{"compound": "rhombohedral K2Th(BO3)2", "space_group": "R-3m", "method": "DFT (r2SCAN)", "average QTAIM atomic volume of K [Å³]": 19.1, "average QTAIM atomic volume of Th [Å³]": 18.3, "average QTAIM atomic volume of B [Å³]": 1.7, "average QTAIM atomic volume of O [Å³]": 17.0}
{"compound": "AuGaGe", "space_group": "P63mc", "method": "DFT (r2SCAN)", "plasma energy ħω_p [eV]": 4.46, "v_F,rms [×10⁵ m/s]": 8.12, "λ × ρ_0 [×10⁻¹⁶ Ω m²]": 20.6, "plasma frequency along the direction where it is lowest [eV]": 3.28, "Drude plasma energy (maximum over directions) [eV]": 4.95, "ρλ along the most favorable axis [×10⁻¹⁶ Ω m²]": 17.3}
{"compound": "orthorhombic NaPtUS3", "space_group": "Cmcm", "method": "DFT (r2SCAN)", "density-of-states mass of conduction electrons [m_0]": 6.8, "conduction band effective density of states N_c at 300 K [per cm³]": 4.5e+20, "ΔE to next CB (same spin) [eV]": 0.00, "m_h* [m_0]": 3.3, "m_dh* [m_0]": 11, "effective DOS N_v (T = 300 K) [per cm³]": 8.8e+20}
{"compound": "NbCoB2", "space_group": "Pnma", "method": "DFT (r2SCAN)", "plasma energy ħω_p [eV]": 2.75, "v_F,rms [×10⁵ m/s]": 2.80, "λ × ρ_0 [×10⁻¹⁶ Ω m²]": 20.0, "plasma frequency along the direction where it is lowest [eV]": 2.04, "Drude plasma energy (maximum over directions) [eV]": 3.17, "ρλ along the most favorable axis [×10⁻¹⁶ Ω m²]": 16.6}
{"compound": "tetragonal TiCo2Ir", "space_group": "P4/mmm", "method": "DFT (r2SCAN)", "NN Co–Co separation [angstrom]": 2.58, "nearest-neighbour bond length d(Ti–Ir) [angstrom]": 2.58}
{"compound": "Th6Mn23-type Lu6Fe23", "space_group": "Fm-3m", "method": "DFT (r2SCAN)", "N_5d(E_F) of Lu in states/(eV·Lu atom)": 0.35, "N_4f(E_F) of Lu in states/(eV·Lu atom)": 0.003, "N_3d(E_F) of Fe in states/(eV·Fe atom)": 0.21}
{"compound": "orthorhombic Mg3Rh2Si3", "space_group": "Pnma", "method": "DFT (r2SCAN)", "DOS at the Fermi level [per eV per atom]": 0.39}
{"compound": "monoclinic C5H8ClN3", "space_group": "C2/m", "method": "r2SCAN+rVV10", "enthalpy of formation [eV/atom]": -0.25}
{"compound": "tetragonal YAgGa5", "space_group": "P4/mmm", "method": "DFT (r2SCAN)", "Ga 4p electron count per atom (filled states)": 2.0, "E_F-referenced center of mass of the occupied Ga 4p partial DOS [eV]": -3.59}
{"compound": "orthorhombic MgCuAl", "space_group": "Cmcm", "method": "DFT (r2SCAN)", "N_3d(E_F) of Cu in states/(eV·Cu atom)": 0.062, "N_3p(E_F) of Al in states/(eV·Al atom)": 0.32}
{"compound": "Cs3Ag2PdCl9", "space_group": "P-3m1", "method": "r2SCAN+rVV10", "enthalpy of formation [eV/atom]": -1.45}
{"compound": "monoclinic Fe2Rh6Ir", "space_group": "C2/m", "method": "DFT (r2SCAN)", "remark": "metallic, and in good metals electrons carry most of the heat", "K/μ": 2.20, "longitudinal elastic wave velocity (v_l) [km/s]": 5.67, "sound velocity v_T (shear mode) [km/s]": 3.02, "mean acoustic wave velocity [km/s]": 3.37, "Debye temperature T_D [K]": 421, "minimum lattice thermal conductivity [W/mK]": 1.1}
{"compound": "triclinic FeIrO5", "space_group": "P-1", "method": "r2SCAN+U", "Fe 3d electron count per atom (filled states)": 5.6, "E_F-referenced center of mass of the occupied Fe 3d partial DOS [eV]": -5.92, "Ir 5d electron count per atom (filled states)": 5.9, "E_F-referenced center of mass of the occupied Ir 5d partial DOS [eV]": -5.58, "O 2p electron count per atom (filled states)": 4.8, "E_F-referenced center of mass of the occupied O 2p partial DOS [eV]": -3.49}
{"compound": "orthorhombic Ni2PtUO8", "space_group": "Cmmm", "method": "DFT (r2SCAN)", "T_C [K]": 303, "mean-field ordering temperature [K]": 455, "T_CW [K]": 455, "total magnon bandwidth W_mag [meV]": 210}
{"compound": "rhombohedral Na2LiAsBr6", "space_group": "R3", "method": "r2SCAN+rVV10", "energy above the ground-state hull [meV per atom]": 37, "cohesion energy [eV/atom]": 2.81, "ρ [g/cm^3]": 3.60}
{"compound": "RbLiUTe3", "space_group": "P21/m", "method": "r2SCAN+rVV10", "nearest-neighbour bond length d(Li–Te) [angstrom]": 2.76, "nearest-neighbour bond length d(U–Te) [angstrom]": 2.98, "nearest-neighbour bond length d(Rb–Te) [angstrom]": 3.69}
{"compound": "cubic CoPtCuGa", "space_group": "F-43m", "method": "DFT (r2SCAN)", "average Co Bader charge [e]": 0.25, "average Pt Bader charge [e]": -1.05, "average Cu Bader charge [e]": 0.19, "average Ga Bader charge [e]": 0.61}
{"compound": "rhombohedral Fe4Rh", "space_group": "R-3m", "method": "DFT (r2SCAN)", "unscreened Drude plasma frequency ħω_p [eV]": 5.56, "lowest bare plasma energy over all polarisations [eV]": 5.48, "lowest volume plasmon energy E_p [eV]": 8.82, "−Re(ε)/Im(ε) at a wavelength of 633 nm": 0.22, "α_s (opaque sample) [%]": 38, "visible transmittance T_vis at a film thickness of 10 nm [%]": 23}
{"compound": "trigonal Na9O2Br3", "space_group": "P-3m1", "method": "r2SCAN shifted to the HSE06 gap", "theoretical E_onset − E_g [eV]": 0.55, "direct-transition absorption onset at α = 10 × 10⁴ cm⁻¹ [eV]": 1.60, "direct-transition absorption coefficient α(589 nm) [per μm]": 31, "η_max of an ideal 0.5 μm thick solar cell (direct transitions only) [%]": 17.4}
{"compound": "rhombohedral Co3TeO8", "space_group": "R-3m", "method": "r2SCAN+U", "saturation magnetisation μ_0M_s [T]": 0.088, "P(E_F) [%]": -100}
{"compound": "Ca2YSc", "space_group": "P4mm", "method": "DFT (r2SCAN)", "magnetic moment [μB/atom]": 0.21}
{"compound": "La8AgGa2", "space_group": "C2/m", "method": "DFT (r2SCAN)", "La 5d electron count per atom (filled states)": 2.3, "E_F-referenced center of mass of the occupied La 5d partial DOS [eV]": -1.18, "La 4f electron count per atom (filled states)": 0.1, "E_F-referenced center of mass of the occupied La 4f partial DOS [eV]": -0.82, "Ag 4d electron count per atom (filled states)": 9.7, "E_F-referenced center of mass of the occupied Ag 4d partial DOS [eV]": -5.37}
{"compound": "tetragonal YRu4Si2", "space_group": "P42/mnm", "method": "DFT (r2SCAN)", "lightness (L*)": 82, "CIELAB a*": 0.00, "CIELAB yellow-blue coordinate b*": 2, "CIELAB chroma C*": 2}
{"compound": "YMgPd2As2", "space_group": "P63/mmc", "method": "DFT (r2SCAN)", "DOS at the Fermi level [per eV per atom]": 0.23}
{"compound": "cubic Fr2NpCl6", "space_group": "Fm-3m", "method": "hybrid DFT (HSE06)", "theoretical minimum direct energy gap [eV]": 3.66}
{"compound": "monoclinic Sr2Au2In3", "space_group": "C2/m", "method": "DFT (r2SCAN)", "ε_2^inter(0.5 eV)": 88, "ε_2^inter(0.75 eV)": 57, "ε_2^inter(1 eV)": 38, "ε_2^inter(1.25 eV)": 32, "ε_2^inter(1.5 eV)": 23, "ε_2^inter(2 eV)": 15}
{"compound": "rhombohedral Sn2AsP", "space_group": "R-3m", "method": "hybrid DFT (HSE06)", "theoretical E_gap [eV]": 0.00}
{"compound": "tetragonal La4GeS3", "space_group": "I4/mmm", "method": "r2SCAN+rVV10", "E_F-referenced center of mass of the occupied Ge 4p partial DOS [eV]": -1.67, "S 3p electron count per atom (filled states)": 4.5, "E_F-referenced center of mass of the occupied S 3p partial DOS [eV]": -4.40}
{"compound": "TlLuMnSe3", "space_group": "Cmcm", "method": "r2SCAN+rVV10", "electron effective mass along c [m_0]": 0.91, "effective mass of electrons along the crystallographic b axis [m_0]": 2.4, "electron effective mass along a [m_0]": 3.1}
{"compound": "tetragonal La8Sn5Sb", "space_group": "I-4", "method": "DFT (r2SCAN)", "elastic constant C16 [GPa]": -0.3}
{"compound": "ZnMnCr4Te8", "space_group": "F-43m", "method": "r2SCAN+rVV10 shifted to the HSE06 gap", "long-wavelength refractive index": 3.45, "optical permittivity ε_opt": 11.9, "refractive index at a wavelength of 589 nm": 3.84, "direct-transition absorption onset at α = 1 × 10⁴ cm⁻¹ [eV]": 1.31, "theoretical E_onset − E_g [eV]": 0.97, "direct-transition absorption onset at α = 10 × 10⁴ cm⁻¹ [eV]": 1.54}
{"compound": "orthorhombic YClF2", "space_group": "Cmcm", "method": "DFT (r2SCAN)", "nearest-neighbour bond length d(Y–F) [angstrom]": 2.32, "nearest-neighbour bond length d(Y–Cl) [angstrom]": 2.81}